Calculated properties

monoclinic HfO2, F-Zr pair (FO–ZrHf), charge 0, spin 1/2, on the O site with 3 Hf at a mean 2.08 Å, about C1 symmetry, nucleus: Hf with 7 O at 2.03 to 2.25 Å, 3.37 Å from the atom with the most spin; PBEsol on HSE06 geometries; N↑ − N↓ in the atom's Voronoi cell: 0.035 electrons